B at the Ta-terminated Cu(111)/B1-TaN(111) coincidence interface, 1 solute per 0.72 nm², 13:9 surface unit cell match, twist angle 13.9°, TaN strain -2.3% and -2.3%
functional: DFT-r2SCAN
remark: not checked against measurements; an idealized interface, with no sites tried inside the TaN; the partner has distorted
solute trapping energy at the most stable trap site relative to an interstitial site in bulk Cu, negative if trapped: -1.81 eV